{"formula": "S on an Al site at the Σ7 (321)[-111] symmetric tilt grain boundary of CsCl-structured RuAl", "case": "substituted for Al where the boundary is most open, one solute atom per 1.00 nm² of grain boundary", "xc": "r2SCAN", "remark": "not checked against measurements", "segregation energy from a substitutional site in bulk RuAl (negative if bound) [eV]": -0.15}